Calculated properties

rhombohedral Nb3O6Zr (No. 148)
functional: r²SCAN
single-crystal elastic constant C11: 234 GPa
single-crystal elastic constant C12: 114 GPa
single-crystal elastic constant C13: 102 GPa
single-crystal elastic constant C33: 226 GPa
single-crystal elastic constant C44: 82.7 GPa
single-crystal elastic constant C14: 22.3 GPa

triclinic Al4Ga5Zn2 (No. 2)
functional: r²SCAN
spectral width of the indefinite-permittivity range: 0.00 eV
average interband contribution to Im(ε) in the 800–2500 nm range: 92